Simulation summary

When the reaction O-[C4H12NSi]* + WCl5 → O-WCl4* + [C4H12NSi]Cl at a full inhibitor layer of bis(dimethylamino)dimethylsilane (bound by SiMe2(NMe2)2 + H* → SiC4H12N* + C2H7N; 2.1 per nm²), less one molecule per cell, on amorphous SiO2 surface with an OH density of 4.1 nm⁻² (1.45 nm² surface unit cell) is calculated with HSE06-D3(BJ)//r2SCAN+rVV10 (remark: not checked against measurements; one patch of a glass that a learned potential made; the reference layer relaxed to a lower form; the slab has a lower form), the transition-state energy relative to the separated reactants is 1.30 eV, the transition-state energy relative to the adsorbed state is 2.29 eV, the ΔE_rxn (separated reactants → adsorbed products) is -0.59 eV and the overall reaction energy, separated reactants to separated products is 0.43 eV.
We ran r2SCAN+rVV10 on the reaction [C6H5N]H* + RuO4 → [C6H5N]ORuO2(OH)* at a full inhibitor layer of aniline (bound by aniline → C6H6N* + ½ H2; 5.4 per nm²) on bare copper(111) (1.48 nm² surface unit cell) (remark: not checked against measurements) and found that its transition-state energy relative to the separated reactants is 0.08 eV, its transition-state energy relative to the adsorbed state is 0.72 eV and its ΔE_rxn (separated reactants → adsorbed products) is -1.51 eV.
When the reaction O-H* + Ru(acac)3 → O-Ru(acac)2* + Hacac (Ru(acac)3 = tris(acetylacetonato)ruthenium) on β-Si3N4(0001) with mixed OH/NH termination (6.0 and 6.0 groups per nm², respectively) (1.50 nm² surface unit cell) is calculated with HSE06-D3(BJ)//r2SCAN+rVV10 (remark: r2SCAN+rVV10 missed its lab check on barriers; the saddle covers only part of the step; the slab has a lower form), the transition-state energy relative to the separated reactants is 0.09 eV.
When the reaction MoOCl4 → MoOCl3* + Cl* at a full inhibitor layer of butanethiol (bound by BuSH → C4H9* + S* + ½ H2; 2.7 per nm²) on bare tungsten(110) (1.48 nm² surface unit cell) is calculated with rev-vdW-DF2//r2SCAN+rVV10 (remark: not checked against measurements; an unconfirmed saddle; the inhibitors move aside, over an unknown barrier), the transition-state energy relative to the separated reactants is -1.62 eV and the transition-state energy relative to the adsorbed state is 0.38 eV.
We ran optB88-vdW//r2SCAN+rVV10 on the reaction O-H* + WF6 → O-WF5* + HF at a full inhibitor layer of bis(dimethylamino)dimethylsilane (bound by SiMe2(NMe2)2 + H* → SiC4H12N* + C2H7N; 1.8 per nm²), less one molecule per cell, on amorphous Al2O3 surface with an OH density of 7.2 nm⁻² (1.11 nm² surface unit cell) (remark: not checked against measurements; one patch of a glass that a learned potential made; the slab has a lower form) and found that its transition-state energy relative to the separated reactants is -0.24 eV, its transition-state energy relative to the adsorbed state is 0.67 eV and its change in transition-state energy on inhibition, inhibited minus uninhibited, most favourable site on each surface is 0.38 eV.
We ran rev-vdW-DF2//r2SCAN+rVV10 on the reaction [C6H15O3Si]* + HfCp(NMe2)3 → NMe2* + [C6H15O3Si]Hf(C5H5)(NMe2)2* (HfCp(NMe2)3 = (cyclopentadienyl)tris(dimethylamido)hafnium) at a full inhibitor layer of trimethoxy(propyl)silane (bound by Si(nPr)(OMe)3 → SiC6H15O3* + ½ H2; 1.9 per nm²) on bare ruthenium(0001) (1.57 nm² surface unit cell) (remark: not checked against measurements; an unconfirmed saddle) and found that its transition-state energy relative to the separated reactants is 1.99 eV and its transition-state energy relative to the adsorbed state is 2.65 eV.
When the reaction Hf(NMe2)4 → HfC8H24N4(H)* (in which the surface's O-H bond parts, with what it took from the surface in brackets; Hf(NMe2)4 = tetrakis(dimethylamido)hafnium) at a full inhibitor layer of aniline (bound by aniline + OH* → C6H6N* + H2O; 4.2 per nm²) on amorphous HfO2 with 6.7 OH per nm² (1.19 nm² cell) is calculated with r2SCAN+rVV10 (remark: not checked against measurements; one patch of a glass that a learned potential made), the transition-state energy relative to the separated reactants is 0.59 eV, the transition-state energy relative to the adsorbed state is 1.31 eV and the change in transition-state energy on inhibition, inhibited minus uninhibited, most favourable site on each surface is 3.04 eV.
We ran rev-vdW-DF2//r2SCAN+rVV10 on the reaction O-H* + SiMe3(NMe2) → O-SiMe3* + HNMe2 (SiMe3(NMe2) = (dimethylamino)trimethylsilane) on hydroxylated monoclinic ZrO2(-111), with 4.5 bridging OH per nm² (1.33 nm² cell) (remark: r2SCAN+rVV10 missed its lab check on barriers) and found that its transition-state energy relative to the separated reactants is -0.15 eV.
We ran r2SCAN+rVV10 on the reaction Ru(tmm)(CO)3 → Ru(tmm)(CO)2* + CO* (Ru(tmm)(CO)3 = tricarbonyl(trimethylenemethane)ruthenium) at a full inhibitor layer of 1-hexyne (bound by BuCCH → C6H9* + ½ H2; 5.6 per nm²) on clean TiN(100) surface (1.78 nm² surface unit cell) (remark: not checked against measurements; a higher saddle may lie on the way; a spectator ligand has slipped on or left its metal; an unconfirmed saddle; the inhibitors move aside, over an unknown barrier) and found that its transition-state energy relative to the separated reactants is 2.15 eV and its change in transition-state energy on inhibition, inhibited minus uninhibited, most favourable site on each surface is 2.92 eV.
When the reaction Si-O + HF → Si-F + H-O of one molecule with one Si-O bond in amorphous Al2SiO5 (at one 1.63 Å bond picked as typical, with the attacked Si bonded to 4 O, and the leaving O to 2 Si at an angle of 170° to the bond) is calculated with rev-vdW-DF2 on r2SCAN+rVV10 geometries (remark: barely checked against measurements; a learned potential made the glass; other bonds change too; probably about 0.2 eV too low, to judge by coupled cluster on molecules; the search is unsure in glasses with a metal; the highest of 2 saddles), the saddle-point energy (isolated molecule + pristine glass taken as zero) is 0.92 eV.
We ran rev-vdW-DF2//r2SCAN+rVV10 on the reaction Ru(EtCp)2 → C14H17Ru* + H* (by C-H scission; Ru(EtCp)2 = bis(ethylcyclopentadienyl)ruthenium) at a full inhibitor layer of acetic acid (bound by AcOH → C2H3O* + O* + ½ H2; 3.9 per nm²) on bare Mo(110) (1.54 nm² cell) (remark: not checked against measurements) and found that its transition-state energy relative to the separated reactants is 0.94 eV, its transition-state energy relative to the adsorbed state is 1.82 eV, its change in transition-state energy on inhibition, inhibited minus uninhibited, most favourable site on each surface is 3.64 eV and its ΔE_rxn (separated reactants → adsorbed products) is 0.08 eV.
We ran r2SCAN on r2SCAN+rVV10 geometries on the reaction Si-H + H2O → Si-OH + H2 of one molecule with one Si-H bond in silicon (amorphous, hydrogenated, 10 at.% H, cell formula H12Si108) (at one 1.49 Å bond picked as typical, with the attacked Si bonded to H at 1.49, H at 1.49, Si at 2.34 and Si at 2.36 Å, and the leaving H to 1 Si) (remark: barely checked against measurements; a learned potential made the glass; some cells of the glass have a lower form; probably about 0.2 eV too low, to judge by coupled cluster on molecules) and found that its saddle-point energy (isolated molecule + pristine glass taken as zero) is 1.67 eV.
We ran r2SCAN+rVV10 on the reaction [C4H9S]* + MoO2Cl2 → Cl* + [C4H9S]MoO2Cl at a full inhibitor layer of butanethiol (bound by BuSH → C4H9S* + ½ H2; 6.1 per nm²) on bare Co(0001) (1.47 nm² cell) (remark: not checked against measurements; from a constrained structure, not a true saddle; the top may be a constrained point on the way into the layer) and found that its transition-state energy relative to the separated reactants is 1.80 eV.
We ran PBE0-D3(BJ) on r2SCAN+rVV10 geometries on the reaction Si-N + NH3 → Si-NH2 + H-N of one molecule with one Si-N bond in a-Si2N2O (averaged over 3 representative bonds) (remark: barely checked against measurements; a learned potential made the glass; probably about 0.2 eV too low, to judge by coupled cluster on molecules; at some sites the attacked bond doesn't fully break; at some sites a higher saddle may lie on the way) and found that its saddle-point energy (isolated molecule + pristine glass taken as zero) is 2.61 eV.